formula  space group  system  method  density of states N(E) averaged over approximately E_F ± 0.4 eV [states/eV per atom]
Ni4InSn6  I-42m  -  LDA  0.535
ScRhIn5  P4/mmm  Y_{Sc} center, 1 in 4  HSE03  0.293